DFT results

With DFT-HSE06, we obtain for Er$_{2}$O$_{2}$S (P$\bar{3}$m1) a V/N of 16.1 Å³ per atom.